Simulation summary

## Co<sub>2</sub>NiPt<sub>3</sub>Si<sub>6</sub> (cobalt nickel platinum silicide) (Pm)
DFT-r2SCAN results
mean distance from Ni to its 6 nearest neighbours: 2.417 Å
mean distance from Pt to its 6 nearest neighbours: 2.499 Å

## V<sub>4</sub>NiGaC<sub>2</sub> (vanadium nickel gallium carbide) (P-6m2), Ga-site Sn, substitution level 1/4
DFT (LDA) results
remark: doubtful: it includes the strain energy of another functional's geometry
substitution energy: 0.76 eV

## GeS<sub>2</sub> (P4<sub>2</sub>/nmc), Ge-site Sn, substitution level 1/8
rVV10 results
substitution energy: 0.03 eV

## In-Au-Sn compound In<sub>2</sub>Au<sub>2</sub>Sn (P-3m1), (10-11)-oriented surface, film 10.1 angstroms in thickness
vdW-DF3-opt2 results
work function: 4.56 eV

## Cu5GaAl2 (I4/mmm), (100) surface, 10.5 Å film
PET-OMAD-S (machine-learned potential) results
surface energy: 1.04 J/m²

## Au-Ag-In compound Au<sub>3</sub>Ag<sub>12</sub>In (P4/mmm), neutral Kr at an interstitial site, simulation box of 32 atoms
DFT-r2SCAN results
density of states within about 0.4 eV of the Fermi level: 0.249 states/eV per atom

## Ga<sub>2</sub>In<sub>2</sub>PAs<sub>3</sub> (Pm), neutral P antisite on the In site (site 2 of 4), 32-atom supercell, referenced to the pure elements
r2SCAN+rVV10 results
remark: doubtful
formation energy: 2.39 eV

## V8W5 (R-3m), neutral V vacancy (14-fold site), 52-atom cell, V-rich
DFT-r2SCAN results
formation energy: 2.80 eV

## PdTeI (P42/mmc), (001) surface, 11.2 Å film
DFT-HSE06 results
calculated smallest direct gap: 0.544 eV

## NiSnSb<sub>2</sub> (nickel tin antimonide) (P3m1), (11-20)-oriented surface, film 8.2 angstroms in thickness
BLYP results
work function: 3.76 eV

## La2Rh5B4 (Fmmm)
WC results
remark: doubtful: it includes the strain energy of another functional's geometry
formation energy: -0.71 eV per atom

## ScBi2SbSe6 (Cm)
rVV10 results
electron effective mass: 0.26 electron masses

## Ag2Cu5 (I4/mmm)
DFT (LDA) results
remark: doubtful: it includes the strain energy of another functional's geometry
formation energy: 0.06 eV per atom

## TiWNi2Si2 (P21/m)
DFT-r2SCAN results
density of states within about 0.4 eV of the Fermi level: 0.589 states/eV per atom

## Cd<sub>3</sub>Zn<sub>4</sub>O<sub>7</sub> (cadmium zinc oxide) (Cm)
B1WC results
calculated widest gap near the Fermi level: 1.345 eV
calculated gap between filled and empty levels: 1.345 eV

## orthorhombic NiTiSi (Pnma)
r2SCAN+rVV10 results
density of states within about 0.4 eV of the Fermi level: 0.469 states/eV per atom

## Ru-Rh-Al compound Ru<sub>3</sub>RhAl<sub>4</sub> (P4/mmm), (110)-oriented surface, film 6.3 angstroms in thickness
DFT-HSE06 results
calculated band gap: 0.00 eV

## EuRh<sub>2</sub>Ge<sub>2</sub> (europium rhodium germanide) (I4/mmm), (100)-oriented surface, film 6.2 angstroms in thickness
HSEsol results
calculated band gap: 0.00 eV

## AgGaTe<sub>2</sub> (silver gallium telluride) (R3m), (11-20)-oriented surface, film 11.1 angstroms in thickness
DFT-r2SCAN results
calculated band gap: 0.46 eV
experimental value: bulk AgGaTe2 (chalcopyrite, I-42d): band gap 1.32 eV (300 K)

## ordered Sn<sub>0.4375</sub>Ge<sub>0.125</sub>Si<sub>0.4375</sub> (P2), neutral missing Sn atom (site 1 of 5), simulation box of 32 atoms
r2SCAN+rVV10 results
remark: doubtful: a label or description may not fit the structure that was computed
density of states within about 0.4 eV of the Fermi level: 0.167 states/eV per atom

## SnAt<sub>2</sub> (P6<sub>3</sub>mc), two-dimensional (2D) nanosheet, number of layers: 3
r2SCAN+rVV10 results
mean distance to the nearest neighbour: 3.263 Å
height between the outermost atoms: 18.36 Å
mean spacing of the layers: 7.230 Å

## chalcopyrite BeSiAs2 (I-42d)
GAM results
shear modulus (Hill average): 59.45 GPa
Young's modulus (Hill average): 139.6 GPa
elastic constant C11: 131.9 GPa
elastic constant C12: 40.02 GPa
elastic constant C13: 40.90 GPa
elastic constant C33: 134.8 GPa

## Ta<sub>3</sub>Nb<sub>2</sub>TiC<sub>6</sub> (tantalum niobium titanium carbide) (P-1), neutral Ti antisite on the Ta site (site 2 of 2), simulation box of 24 atoms
OFR2 results
density of states within about 0.4 eV of the Fermi level: 0.343 states/eV per atom

## Pt<sub>10</sub>Sc<sub>2</sub>SbAs (I4/mmm)
DFT-PBEsol results
shear modulus (Hill average): 72.70 GPa
Young's modulus (Hill average): 195.0 GPa
highest zone-centre vibration of the computed cell: 261.0 cm⁻¹
energy of mixing from ScPt5Sb and ScPt5As in the P4/mmm structure: 14.70 meV/atom
Poisson's ratio (Hill average): 0.341
longitudinal speed of sound in a polycrystal: 4.332 km/s